Computed values

CH$_{3}$CH$_{2}$OH* → CH$_{3}$CHOH* + H* on Mo(110) precovered with 5.3 I/nm², 1.12 nm² cell by RPBE//rev-vdW-DF2 (remark: the layer rearranges into a higher form than its reference, and a lower one may exist; the barrier may be too high, as the path starts above the reactants' lowest state) => transition-state energy relative to the separately adsorbed products 0.62 eV
the reaction CH3OH* → CH2OH* + H* on Ru(10-15) precovered with 5.9 C2H5 per nm², 1.35 nm² cell by rev-vdW-DF2 (remark: this method missed its lab check on clean surfaces' barriers; the layer rearranges into a higher form than its reference, and a lower one may exist; the layer rearranges into a lower form than its reference; the layer has a lower arrangement that the search missed; the barrier may be too high, as the path starts above the reactants' lowest state; the search may have missed a lower arrangement of the layer) => transition-state energy relative to the separately adsorbed products 1.11 eV
dissociation of adsorbed WBr into adsorbed W and Br on the Si-terminated (112) surface of tetragonal WSi$_{2}$ precovered with 14.5 Si per nm², 1.24 nm² cell by optB88-vdW//rev-vdW-DF2 (remark: the same calculation in rev-vdW-DF2 missed its lab check on clean surfaces' barriers; an adsorbed state may be short-lived; the barrier may be too high, as the path starts above the reactants' lowest state; the search may have missed a lower arrangement of the layer) => transition-state energy relative to the separately adsorbed products 0.74 eV